First-principles data

At the DFT-HSE06 level, Pb6SSe5 in C2/m (biaxial ε∥ = +0.5%, (100) plane) shows a cell volume per atom of 29.1 Å^3/atom. At the vdW-DF2 level, RhSc2AlS6 in R-3 shows a cell volume per atom of 20.4 Å^3/atom. At the HSEsol level, Ta5Pt in Cmmm shows a cell volume per atom of 17.0 Å^3/atom. According to DFT-HSE06, Pb3Sn2SeTe4 in I4mm has a cell volume per atom of 32.8 Å^3/atom. According to DFT (LDA), Ir2MgGa in Fm-3m has a cell volume per atom of 13.8 Å^3/atom. At the PET-MAD-S 1.6 (machine-learned potential) level, Al3B2As5 in Imm2 shows a cell volume per atom of 19.0 Å^3/atom. At the EAM (force field) level, Ta3W2Mo in Cmmm shows a cell volume per atom of 16.8 Å^3/atom. According to TM, ordered HgS0.2Se0.8 in I4/mmm has a cell volume per atom of 22.8 Å^3/atom. According to r²SCAN+rVV10+SOC, Mg2Pb2SnS5 in R3m (-1.2% uniaxial strain along [0001]) has a cell volume per atom of 22.2 Å^3/atom. At the DFT-PBEsol level, CuPtCd4 in P4/mmm shows a cell volume per atom of 20.3 Å^3/atom. At the r²SCAN+SOC level, TaRu5Si4 in P4/mmm shows a cell volume per atom of 13.0 Å^3/atom. At the PET-OMat-S+D3(BJ) (machine-learned potential) level, CH3Cl in Cmc21 (at 6 GPa) shows a cell volume per atom of 8.8 Å^3/atom.